Computed values

| crystal | case | functional | remark | result |
|---|---|---|---|---|
| molecular O2 trapped interstitially in an amorphous In/Ga/Zn oxide, In:Ga:Zn = 2:1:3 | at a site beside a void where it rests at charge 0 as a triplet O2 molecule, with O bonded to Zn at 2.29 Å, and O bonded to In at 2.55 Å | HISS | a learned potential made the glass; not checked against measurements, and a related check on crystals missed; one site in one model | charge-state transition level (0/1-) under the CBM 1.62 eV |
| dissociation of adsorbed SiIOC(CH3)(CHC(CH3)(O)) into adsorbed SiOC(CH3)(CHC(CH3)(O)) and an adsorbed I atom on the Ni/Si-terminated (111) surface of NiSi | - | rev-vdW-DF2 | not checked against measurements; the surface itself rearranges | ΔE_rxn (species adsorbed separately) -0.38 eV |
| bare (111) face of copper | reaction Mo(NMe2)4 → Mo(NMe2)3* + NMe2* (Mo(NMe2)4 = tetrakis(dimethylamido)molybdenum), at a gas pressure of 10 Pa, in a 0.88 nm² simulation cell | transition-state theory on optB88-vdW//r2SCAN+rVV10 | r2SCAN+rVV10 missed its lab check on sticking probabilities; crowded by its periodic images; the saddle may be that of another motion | lg(k/s⁻¹) for the reaction starting from the adsorbed state, 250 °C 8.6 |
| initially bare wurtzite ZnO(10-10), after replacing 3.0 O per nm² by 2 Cl each | reaction O(surface) + 2 HCl(g) → 2 Cl(surface) + H2O(g), 1.34 nm² cell | HSE06//r2SCAN+rVV10 | not checked against measurements; a rebuilt layer, which a real surface needn't reach | mean energy change of the reaction on going from zero to this coverage -2.37 eV; mean ΔE_rxn from 1.5 nm⁻² up to this coverage -2.49 eV |